Calculated properties

| compound | system | theory | remark | average length of the stretching bonds [Å] |
|---|---|---|---|---|
| hydroxylated (101) face of α-cristobalite SiO2 with 4.9 OH nm⁻² present as single silanols | band of the C-H stretch of CH3 bonded to N (mixed with the antisymmetric C-H stretch of CH3 bonded to N; the higher in wavenumber of 2 such; one mode per cell) at the reacting site after the step La-O-H* + Hf(NMe2)4 → La-O-Hf(NMe2)3* + HNMe2 (earlier: LaCp3 binds at O-H and loses Cp as CpH, then H2O replaces the grafted group's Cp with OH, releasing CpH (twice)), cell area 1.6 nm² | rev-vdW-DF2 | other bonds also changed, which the equation doesn't show; the product may have lower forms | 1.110 |